Computed values

(111)-oriented Si slab terminated with one H per top atom and then given 2.6 Br-for-H substitutions per nm², recoil ejection of SiBr from the surface, 1.15 nm² cell, 0 K, one simulation of a 18.73 eV kick along the outward normal to the whole SiBr unit, which is anchored by 3 Si-Si bonds and whose Si sits 2.25 Å below the top atom
functional: r2SCAN molecular dynamics
restoring force on SiBr at 73.88 fs: 1.36 eV/Å
restoring force on SiBr at 86.32 fs: 0.75 eV/Å
restoring force on SiBr at 99.38 fs: 0.32 eV/Å